Calculated properties

Measurements on Li2 S1 (Fm-3m) find a density of 1.66 g/cm³.
Q: What does r2SCAN+D4 give for Li2 S1 (#194)?
A: The crystal density is 1.65 g/cc and the energy relative to the most stable decomposition products is 186 meV per atom.

Task: estimate the r2SCAN+rVV10 result for Ge1 Pb1 Se1 Te1 (#31).
Answer: crystal density 7.12 g/cc, energy relative to the most stable decomposition products 48 meV per atom and crystal binding energy relative to isolated atoms 3.40 eV atom⁻¹